Computed values

Ni3GaTe2, sheet by rMS-RPBEl -> density of electronic states g(E) within roughly 0.2 eV on either side of the Fermi level 0.570 states/eV per atom
MnSeTe, 2D sheet, parallel bilayer, Se-on-Se stacking by rVV10 -> density of electronic states g(E) within roughly 0.2 eV on either side of the Fermi level 0.545 states/eV per atom, near-E$_{F}$ spin polarization 12.97 %, largest single-site spin moment (m$_{max}$) 3.058 Bohr magnetons, binding energy per unit area between the two layers 0.434 J/m²
FeCl$_{2}$ (iron(II) chloride), 2D sheet, two monolayers stacked with a 180° twist, chlorine above chlorine by r2SCAN -> density of electronic states g(E) within roughly 0.2 eV on either side of the Fermi level 0.720 states/eV per atom, near-E$_{F}$ spin polarization -100 %, largest single-site spin moment (m$_{max}$) 3.610 Bohr magnetons
Ni$_{2}$AsSe$_{2}$, 2D sheet, parallel bilayer, Se-on-Se stacking by rev-vdW-DF2 -> density of electronic states g(E) within roughly 0.2 eV on either side of the Fermi level 0.575 states/eV per atom, binding energy per unit area between the two layers 0.313 J/m²
PbSnSe2, sheet, two layers, turned 180°, Pb over a deeper Se by HISS -> density of electronic states g(E) within roughly 0.2 eV on either side of the Fermi level 0.234 states/eV per atom
CoSe (cobalt(II) selenide), 2D sheet, bilayer, one layer rotated by 180°, Se directly above Co by EV93 -> density of electronic states g(E) within roughly 0.2 eV on either side of the Fermi level 0.894 states/eV per atom
InSb$_{2}$Se, 2D sheet, parallel bilayer, Sb-on-Sb stacking by HSE06+D3(BJ) -> density of electronic states g(E) within roughly 0.2 eV on either side of the Fermi level 0.324 states/eV per atom
Mn2SSe2, sheet, two layers, parallel, Se over S by r²SCAN+rVV10 -> density of electronic states g(E) within roughly 0.2 eV on either side of the Fermi level 0.253 states/eV per atom, near-E$_{F}$ spin polarization 99.98 %, largest single-site spin moment (m$_{max}$) 4.021 Bohr magnetons, binding energy per unit area between the two layers 0.355 J/m²